Calculated properties

Formula & Case & Functional & Remark & Surface excess stress parallel to the cell edge of length 5.29 Å (positive values indicate tension) [N/m] & Surface stress ⊥ 5.29 Å cell edge (+ tensile, − compressive) [N/m] & Unsigned shear surface stress along the cell's 5.29 Å side [N/m] \\
\hline
a free-standing (110) film of 8 cation layers cut from monoclinic (P21/c) ZrO2 & bare & r2SCAN+rVV10 & not checked against measurements & -2.70 & 1.62 & 0.20 \\